Simulation summary

## mercury magnesium zinc selenide (Hg2MgZnSe4) (space group Ama2)
PET-MAD-S 1.6 (machine-learned potential) results
bulk modulus: 50 GPa

## GeSnSTe (space group P2/m)
PET-OMAD-S (machine-learned potential) results
bulk modulus: 57 GPa

## MoPt3Si5 (space group P3m1)
DFT (r2SCAN) results
bulk modulus: 172 GPa

## strontium copper manganese germanide (SrCuMnGe2) (space group F222), F222 site ordering
PET-OMat-S (machine-learned potential) results
remark: not the ground state
bulk modulus: 59 GPa

## strontium cobalt boride (SrCo2B2) (space group Fddd)
PET-OMat-S (machine-learned potential) results
bulk modulus: 135 GPa

## As2Se3 (arsenic triselenide) (space group P-3m1)
r2SCAN+D3(BJ) results
bulk modulus: 40 GPa
observed: As2Se3 (amorphous): bulk modulus 14.038 GPa (298 K, isothermal, ultrasonic interferometry)

## Zr-Cu-Al compound ZrCuAl (space group P-62m)
hybrid DFT (HSE06) results
bulk modulus: 127 GPa

## K2PdF6 (space group Fm-3m)
DFT-PBEsol results
bulk modulus: 20 GPa

## Pt-Pd-Ga compound Pt4Pd4Ga (space group I4/mmm), at the lattice parameters of Pt4Ni4Ga
DFT (r2SCAN) results
bulk modulus: 419 GPa

## GeSi5 (space group R32)
GFN1-xTB (tight binding) results
bulk modulus: 82 GPa

## K2SiAs2 (space group Ibam)
DFT (r2SCAN) results
bulk modulus: 24 GPa

## Cs-Na-Tl-Bi compound CsNaTlBi (space group R3m)
PET-OMat-S (machine-learned potential) results
bulk modulus: 11 GPa

## Nb-Ir compound NbIr2 (space group Fd-3m)
DFT-PBEsol results
bulk modulus: 309 GPa

## barium strontium tin oxide (BaSr2SnO) (space group P4/mmm)
DFT-PBEsol results
bulk modulus: 46 GPa

## FeSn4 (space group P4/mcc)
HSE03 results
bulk modulus: 67 GPa

## GaAl3P3As (space group P3m1)
hybrid DFT (HSE06) results
bulk modulus: 85 GPa

## yttrium indium sulfide (Y4InS3) (space group I4/mmm)
HSEsol results
bulk modulus: 85 GPa

## MgBeMn2Te4 (space group Cm)
DFT-PBEsol results
bulk modulus: 42 GPa

## AuHO (space group P-1)
rev-vdW-DF2 results
bulk modulus: 49 GPa

## NbIrGe (space group P-42m)
PET-OMat-S (machine-learned potential) results
bulk modulus: 169 GPa

## Ag-Cu-Zn compound Ag2Cu2Zn (space group R-3m)
PET-OMat-S (machine-learned potential) results
bulk modulus: 105 GPa

## Ta3Hf3GeSi2 (space group P-62m)
PET-OMat-S (machine-learned potential) results
bulk modulus: 167 GPa

## Ti3Ir (space group P4/mmm)
hybrid DFT (HSE06) results
bulk modulus: 182 GPa

## Fe-Co-Pt compound FeCoPt5 (space group R3m)
PET-OMat-S (machine-learned potential) results
bulk modulus: 192 GPa

## Ti-Ta-Mo compound TiTaMo5 (space group Fmm2)
MACE-MPA-0 (machine-learned potential) results
bulk modulus: 256 GPa

## B5PBi2Sb2 (space group I-4m2)
PET-OMAD-S (machine-learned potential) results
bulk modulus: 98 GPa

## InAl4P2As3 (space group I-4m2)
DFT (r2SCAN) results
bulk modulus: 77 GPa

## magnesium molybdenum telluride (MgMo5Te8) (space group F-43m)
DFT (r2SCAN) results
bulk modulus: 84 GPa

## LaCoIn6 (space group P4/mmm)
PET-OMat-S (machine-learned potential) results
bulk modulus: 61 GPa

## In8Sb2AsP3 (space group Pm)
DFT-PBEsol results
bulk modulus: 60 GPa

## Hf-Au-Zn compound HfAu5Zn4 (space group P4/mmm)
MACE-MPA-0 (machine-learned potential) results
bulk modulus: 119 GPa

## CdMgTiSe4 (space group I-4)
MACE-MPA-0 (machine-learned potential) results
bulk modulus: 20 GPa